Calculated properties

With r2SCAN+rVV10, we obtain for wurtzite SrO:Be with 4 Be on the Sr sublattice, 16 formula units per cell (one special quasirandom structure, stress-free) (remark: not checked against measurements; the wurtzite cell is probably only metastable; the wurtzite cell's phonons weren't tested) an energy difference from the rocksalt polymorph of 109.6 meV per formula unit.